Simulation summary

With r2SCAN + Boltzmann transport with a constant mean free path, we obtain for LaAuAl3 (I4mm) (r2SCAN structure) (remark: this method missed its lab check) an apparent carrier density from the size of the mean Hall coefficient at 295 K of 1.59 ×10²² cm⁻³ and a Hall mobility at 295 K per nm of mean free path of 1.74 cm²/(V s).